Calculated properties

r²SCAN+rVV10 gives glassy B29C71 (2.231 g/cm3) (remark: a learned potential made the glass) an elastic modulus (E) of 265 GPa, an average atomic coordination of 3.39, a mean bond length ⟨d⟩ of 1.536 Å, a ΔE_f of 0.484 eV atom⁻¹ and a hydrostatic stress (compression positive) of -2.5 GPa. r²SCAN+rVV10 predicts that glassy Si23C65N12 (3.045 g/cm3) (remark: a learned potential made the glass) has an elastic modulus (E) of 369 GPa, an average atomic coordination of 3.59, a mean bond length ⟨d⟩ of 1.673 Å, a ΔE_f of 0.232 eV atom⁻¹ and a hydrostatic stress (compression positive) of 9.5 GPa. r²SCAN+rVV10 predicts that amorphous B37H32N31 at 2.618 g/cm³ (remark: a learned potential made the glass) has an elastic modulus (E) of 373 GPa, an average atomic coordination of 3.94, a mean bond length ⟨d⟩ of 1.555 Å, a ΔE_f of -0.491 eV atom⁻¹ and a hydrostatic stress (compression positive) of 22 GPa.